Simulation summary

GFN1-xTB (tight binding) run on SnSi4C5 (R3m) finished: directional harmonic mean hole mass ⟨1/mh*⟩⁻¹ = 1.172 mₑ
WC run on Hf2TeSeS2, sheet, +1% biaxial strain in its plane finished: VBM depth below vacuum = 5.64 eV
MACE-MPA-0 (machine-learned potential) run on strontium oxide (SrO) (P6_3/mmc) finished: heat of formation = -2.79 eV atom⁻¹; vs lab value: SrO (Fm-3m): formation enthalpy -592 kJ/mol (298 K)
GGA-PBE run on CdZnSeTe (R3m), -1.6% biaxial strain in the (0001) plane finished: volume per atom = 28.8 Å^3/atom
GGA-PBEsol run on Mg2Zn3O5 (R3m), biaxial ε∥ = -3%, (10-10) plane finished: relative change in the (10-10) interplanar spacing = 3.227 %
MACE-MPA-0 (machine-learned potential) run on alpha-bismuth ferrite, under uniaxial strain of +0.5% in the [11-20] direction (remark: not the ground state) finished: E_strained − E_unstrained = 0.132 meV/atom, stress along the uniaxial loading direction (positive for tension) = 0.651 GPa
GGA-PBEsol run on TiPtSi (F-43m) finished: volume per atom = 16.6 Å^3/atom
GGA-PBE run on ReMoO6 (P4mm) (remark: doubtful) finished: average nearest-neighbor distance = 1.830 angstrom, cell length c = 3.851 angstrom, mean distance d_avg of the 5 nearest atoms from the Re site = 1.856 angstrom
AM05 run on PbZnSSe (P3m1) (remark: doubtful: it includes the strain energy of another functional's geometry) finished: heat of formation = -0.46 eV atom⁻¹
WC run on half-Heusler titanium cobalt antimonide, biaxial ε∥ = -2.4%, (111) plane finished: calculated smallest direct gap = 1.708 eV
LDA run on Sn7Si (P-43m) (remark: doubtful) finished: theoretical Vickers hardness (Hv, empirical model) = 2.651 GPa, aggregate compressional wave velocity VP = 3.580 km/s, polycrystalline transverse sound velocity = 1.750 km/s, elastic Debye temperature θD = 186.1 K
MACE-MPA-0 (machine-learned potential) run on MnFe2Co3Ni6 (Pmm2) finished: heat of formation = -0.06 eV atom⁻¹